DFT results

Sc8Si3C3 [C2] by LDA (remark: doubtful: it includes the strain energy of another functional's geometry) → formation energy -0.5 eV/atom
Ba2ScRuO6 [Fm-3m] by LDA (remark: not the ground state; doubtful) → formation energy -2.9 eV/atom
ZnPd2Pt2 [Immm] by HSE → formation energy -0.3 eV/atom
ScSr2O3Cl [P4/nmm] by r²SCAN+D3(BJ)-ATM (remark: doubtful: it includes the strain energy of another functional's geometry) → formation energy -3.4 eV/atom